We ran LAK on r²SCAN geometries on wurtzite CdS, space group P6₃mc (No. 186), doped with Cl at 2.78% of the S sites (5.5×10^20 cm^-3) (neutral dopants in a periodic supercell, lattice constants fixed at the undoped r2SCAN+rVV10 values, without SOC) (remark: not checked against measurements) and found that its root-mean-square matrix element for electron scattering by dopants, multiplied by the cell volume, at wavevector transfer 0.47 Å⁻¹ and 0.85 eV from the band edge is 82 eV Å³.